Q: What does PBEsol give for the (10-10) surface of BaPdGe2 [R-3m] (12.4 Å film)?
A: The density of states within about 0.2 eV of the Fermi energy is 0.358 states/eV per atom.

Q: What does HSEsol give for an O3SrV(010) slab [P2_1/m] (slab thickness = 5.9 Å)?
A: The maximum atom-resolved spin moment is 0.800 μ_B.

Q: What does SevenNet-l3i5 (machine-learned potential) give for Ag2Au4Pd5 [P-1]?
A: The bulk elastic modulus is 137 GPa.

Q: What does SevenNet-l3i5 (machine-learned potential) give for a neutral Au-on-Pd antisite in Ba3Pd4Au4 [I-42m] (33-atom cell, from the pure elements)?
A: The defect formation energy is -0.2 eV.

Task: estimate the LDA result for a neutral Zr interstitial in Hf2ZrS4Se2 [P-3m1] (36-atom cell) (remark: doubtful).
Answer: total magnetization of the cell 0.000 μ_B

Q: What does r2SCAN+rVV10 give for the neutral point defect V_Sc (14-fold site) in OSc2Y2 [P4/mmm] (30-atom supercell)?
A: The density of states within about 0.4 eV of the Fermi energy is 1.126 states/eV per atom.

Q: What does r2SCAN+SOC give for the (110) surface of ScPt2In [Fm-3m] (4.6 Å film)?
A: The work function Φ is 4.0 eV.

Task: estimate the HSEsol result for a neutral Ge vacancy in Ca2Cu3Ge [P63/mmc] (36-atom cell).
Answer: density of states within about 0.4 eV of the Fermi energy 0.338 states/eV per atom